Simulation summary

[RPBE//rev-vdW-DF2] NO on the (111) surface of iridium (remark: the same calculation in rev-vdW-DF2 missed its lab check on binding energies): adsorption free energy in the harmonic approximation at 200 °C and 10 Pa = -0.30 eV, adsorption free energy in the harmonic approximation at 300 °C and 10 Pa = -0.05 eV, adsorption free energy in the harmonic approximation at 400 °C and 10 Pa = 0.20 eV
[rev-vdW-DF2] MoOBr2 on Si-terminated hexagonal MoSi2(10-11) (remark: this method missed its lab check on binding energies): adsorption free energy in the harmonic approximation at 200 °C and 10 Pa = -2.93 eV, adsorption free energy in the harmonic approximation at 300 °C and 10 Pa = -2.62 eV, adsorption free energy in the harmonic approximation at 400 °C and 10 Pa = -2.32 eV
[rev-vdW-DF2] Al(N(CH3)2)F2 adsorbate on RhAl(110) with mixed Al/Rh termination (remark: this method missed its lab check on binding energies): adsorption free energy in the harmonic approximation at 200 °C and 10 Pa = -0.99 eV, adsorption free energy in the harmonic approximation at 300 °C and 10 Pa = -0.70 eV, adsorption free energy in the harmonic approximation at 400 °C and 10 Pa = -0.42 eV
[RPBE//rev-vdW-DF2] H2O adsorbed on Si/Ti-terminated C54-TiSi2(131) (axes a < b < c) (remark: the same calculation in rev-vdW-DF2 missed its lab check on binding energies): adsorption free energy in the harmonic approximation at 200 °C and 10 Pa = 0.35 eV, adsorption free energy in the harmonic approximation at 300 °C and 10 Pa = 0.56 eV, adsorption free energy in the harmonic approximation at 400 °C and 10 Pa = 0.77 eV
[RPBE//rev-vdW-DF2] CH3CHCHCCH on the (321) surface of molybdenum (remark: the same calculation in rev-vdW-DF2 missed its lab check on binding energies): adsorption free energy in the harmonic approximation at 200 °C and 10 Pa = -1.58 eV, adsorption free energy in the harmonic approximation at 300 °C and 10 Pa = -1.26 eV, adsorption free energy in the harmonic approximation at 400 °C and 10 Pa = -0.95 eV
[rev-vdW-DF2] atomic F adsorbed on Si-terminated ZrSi2(021) (axes c < a < b) (remark: this method missed its lab check on binding energies): adsorption free energy in the harmonic approximation at 200 °C and 10 Pa = -4.35 eV, adsorption free energy in the harmonic approximation at 300 °C and 10 Pa = -4.13 eV, adsorption free energy in the harmonic approximation at 400 °C and 10 Pa = -3.92 eV
[optB88-vdW//rev-vdW-DF2] P(CH3)3 on the (111) surface of copper (remark: the same calculation in rev-vdW-DF2 missed its lab check on binding energies): adsorption free energy in the harmonic approximation at 200 °C and 10 Pa = -0.26 eV, adsorption free energy in the harmonic approximation at 300 °C and 10 Pa = -0.01 eV, adsorption free energy in the harmonic approximation at 400 °C and 10 Pa = 0.23 eV
[r2SCAN+rVV10//rev-vdW-DF2] Al(N(CH3)2)2Cp adsorbed on Al/Sc-terminated Al3Sc(111) (remark: the same calculation in rev-vdW-DF2 missed its lab check on binding energies): adsorption free energy in the harmonic approximation at 200 °C and 10 Pa = -0.56 eV, adsorption free energy in the harmonic approximation at 300 °C and 10 Pa = -0.23 eV, adsorption free energy in the harmonic approximation at 400 °C and 10 Pa = 0.10 eV
[rev-vdW-DF2] CH3Cl adsorbed on Ni-terminated δ-Ni2Si(100) (axes b < a < c) (remark: this method missed its lab check on binding energies): adsorption free energy in the harmonic approximation at 200 °C and 10 Pa = 0.32 eV, adsorption free energy in the harmonic approximation at 300 °C and 10 Pa = 0.54 eV, adsorption free energy in the harmonic approximation at 400 °C and 10 Pa = 0.75 eV
[r2SCAN+rVV10//rev-vdW-DF2] CH3 adsorbed on Si-terminated IrSi(011) (axes b < a < c) (remark: the same calculation in rev-vdW-DF2 missed its lab check on binding energies): adsorption free energy in the harmonic approximation at 200 °C and 10 Pa = -1.48 eV, adsorption free energy in the harmonic approximation at 300 °C and 10 Pa = -1.24 eV, adsorption free energy in the harmonic approximation at 400 °C and 10 Pa = -1.01 eV
[rev-vdW-DF2] cyclo[CH(CH2CH3)CH2CH2CH2CH2] adsorbed on Ru(0001) (remark: this method missed its lab check on binding energies): adsorption free energy in the harmonic approximation at 200 °C and 10 Pa = 0.36 eV, adsorption free energy in the harmonic approximation at 300 °C and 10 Pa = 0.62 eV, adsorption free energy in the harmonic approximation at 400 °C and 10 Pa = 0.88 eV
[r2SCAN+rVV10//rev-vdW-DF2] Co(acac)3 adsorbed on Co/Si-terminated CoSi(100), acac: acetylacetonate (remark: the same calculation in rev-vdW-DF2 missed its lab check on binding energies; the slab's lower magnetic state isn't used): adsorption free energy in the harmonic approximation at 200 °C and 10 Pa = -0.89 eV, adsorption free energy in the harmonic approximation at 300 °C and 10 Pa = -0.53 eV, adsorption free energy in the harmonic approximation at 400 °C and 10 Pa = -0.18 eV
[rev-vdW-DF2] CH3 adsorbate on the Al/Ir-terminated IrAl(110) facet (remark: this method missed its lab check on binding energies): adsorption free energy in the harmonic approximation at 200 °C and 10 Pa = -0.86 eV, adsorption free energy in the harmonic approximation at 300 °C and 10 Pa = -0.64 eV, adsorption free energy in the harmonic approximation at 400 °C and 10 Pa = -0.42 eV
[r2SCAN+rVV10//rev-vdW-DF2] N2 on the (111) surface of platinum (remark: the same calculation in rev-vdW-DF2 missed its lab check on binding energies): adsorption free energy in the harmonic approximation at 200 °C and 10 Pa = 0.63 eV, adsorption free energy in the harmonic approximation at 300 °C and 10 Pa = 0.85 eV, adsorption free energy in the harmonic approximation at 400 °C and 10 Pa = 1.06 eV
[rev-vdW-DF2] SiI3CH3 adsorbed on Si-terminated NbSi2(10-12) (remark: this method missed its lab check on binding energies; an adsorbed state has a lower form, perhaps behind a barrier): adsorption free energy in the harmonic approximation at 200 °C and 10 Pa = 0.58 eV, adsorption free energy in the harmonic approximation at 300 °C and 10 Pa = 0.85 eV, adsorption free energy in the harmonic approximation at 400 °C and 10 Pa = 1.11 eV
[optB88-vdW//rev-vdW-DF2] C2H2 adsorbate on the Ni/Si-terminated NiSi(111) facet (remark: the same calculation in rev-vdW-DF2 missed its lab check on binding energies): adsorption free energy in the harmonic approximation at 200 °C and 10 Pa = -1.41 eV, adsorption free energy in the harmonic approximation at 300 °C and 10 Pa = -1.15 eV, adsorption free energy in the harmonic approximation at 400 °C and 10 Pa = -0.89 eV